DFT results

Task: estimate the r²SCAN+rVV10 result for tBuOH adsorbed on β-Si3N4(0001) with 6.0 NH2 and 6.0 NH per nm² (coverage 0.67 per nm², intact).
Answer: shortest donor-H-to-acceptor distance in O-H···N hydrogen bonds from the adsorbate 1.79 Å and largest change in oxygen-hydrogen bond length on adsorption 0.035 Å

Task: estimate the r²SCAN+rVV10 result for N,N'-diisopropyl-N'',N''-dimethylguanidine adsorbed on α-cristobalite SiO2(101) with 4.9 single silanols per nm² (coverage 0.61 per nm², intact) (remark: at best metastable, as a reacted form is lower in r2SCAN+rVV10).
Answer: shortest H···N hydrogen-bond distance (surface O-H donor) 1.47 Å and largest change in carbon-nitrogen bond length on adsorption -0.022 Å

Q: What does r²SCAN+rVV10 give for SiMe2Cl2 adsorbed on hydroxylated α-Al2O3(0001), with 15.3 bridging OH per nm² (coverage 0.73 per nm², intact)?
A: The shortest H···Cl hydrogen-bond distance (surface O-H donor) is 2.42 Å and the largest change in silicon-chlorine bond length on adsorption is 0.023 Å.